Simulation summary

bixbyite indium oxide, Zn on the In site complexed with F on the O site (ZnIn–FO), charge +1, spin 1/2, on the In site with 6 O at a mean 2.19 Å, about C1 symmetry, nucleus: In with 6 O at 2.12 to 2.38 Å, 2.38 Å from the atom with the most spin
functional: r2SCAN on HSE06 geometries
CQ(¹¹⁵In): -110 MHz
atomic spin population (Voronoi partitioning): -0.003 electrons